Computed values

According to r²SCAN, ScInN₂ (No. 123) has a calculated smallest direct gap of 1.314 eV.

At the HSE06 level, zinc-blende ZnS (No. 216) (strained +2.25% in shear between [001] and [110]) shows a calculated smallest direct gap of 3.395 eV. Experiment gives unstrained ZnS (sphalerite, F-43m) a band gap of 3.6 eV.